{"formula": "BaLaFe2O6", "sg": "Fm-3m", "case": "spins ferromagnetic", "xc": "optB88-vdW", "magnetization M [μB/atom]": 0.66}
{"formula": "TiSnBa2O6", "sg": "P4mm, No. 99", "case": "under +4.5% shear between [001] and [100]", "xc": "GLLB-SC", "effective mass of electrons [m_0]": 0.55}
{"formula": "W3Ta2", "sg": "C2/m, No. 12", "xc": "DFT-PBEsol", "average nearest-neighbor distance at the 14-coordinate Ta site [angstrom]": 2.963}
{"formula": "TiSiO4", "sg": "P2", "xc": "SevenNet-0 (machine-learned potential)", "incompressibility [GPa]": 63}
{"formula": "VTaO5", "sg": "P21/m, No. 11", "case": "uniaxial strain ∥ [100]: -0.5%", "xc": "DFT-PBE", "calculated E_g [eV]": 1.53}
{"formula": "MgZnHfSnO6", "sg": "R3", "case": "+2.4% uniaxial strain along [0001]", "xc": "DFT-PBEsol", "strain energy E_s [meV per atom]": 3.858, "uniaxial stress σ (positive in tension) [GPa]": 4.794}
{"formula": "GeSiCSn", "sg": "P3m1, No. 156", "xc": "DFT (r2SCAN)", "ΔH_f [eV atom⁻¹]": 0.38}
{"formula": "Ni3Pt2Co3", "sg": "Pm, No. 6", "xc": "revPBE", "DOS within ~0.2 eV of E_F [states/eV per atom]": 1.111, "spin polarization around the Fermi energy [%]": -70.68, "maximum site-projected spin moment [μ_B]": 1.823}
{"formula": "In7Cu2Ag2Au", "sg": "P2, No. 3", "case": "at 6 gigapascals", "xc": "DFT (r2SCAN)", "cell volume per atom [A^3/atom]": 19.1}
{"formula": "NiNa2O2", "sg": "Immm, No. 71", "xc": "B3LYP", "calculated direct band gap [eV]": 3.887}
{"formula": "A15 trimolybdenum silicide", "sg": "Pm-3n, No. 223", "xc": "DFT-PBE", "remark": "doubtful", "DOS within ~0.2 eV of E_F [states/eV per atom]": 0.511}
{"formula": "thortveitite-type yttrium disilicate", "case": "under +1.12% shear between [010] and [100]", "xc": "PBEsol0", "remark": "doubtful: it includes the strain energy of another functional's geometry", "strain energy E_s [meV per atom]": 0.283}
{"formula": "SrFe2P2", "sg": "I4/mmm", "xc": "DFT-PBEsol", "ΔH_f [eV atom⁻¹]": -0.92}
{"formula": "PtNi2RuAl2", "sg": "P4mm", "xc": "PET-OMat-S (machine-learned potential)", "shear modulus (VRH average) [GPa]": 64.95, "isotropic Young's modulus in the Voigt–Reuss–Hill (VRH) scheme [GPa]": 174.8, "C11 [GPa]": 260.9, "C12 [GPa]": 137.5, "C13 [GPa]": 178.0, "C33 [GPa]": 196.1}
{"formula": "Ni7PtSi8", "sg": "Cm, No. 8", "case": "uniaxial strain ∥ [010]: -3%", "xc": "MACE-MPA-0 (machine-learned potential)", "strain energy E_s [meV per atom]": 2.183, "uniaxial stress σ (positive in tension) [GPa]": -1.851}
{"formula": "PtHfS4", "sg": "P2/m, No. 10", "xc": "PBE+D3(BJ)", "remark": "without LO-TO splitting", "ω_max(Γ) [cm^-1]": 347}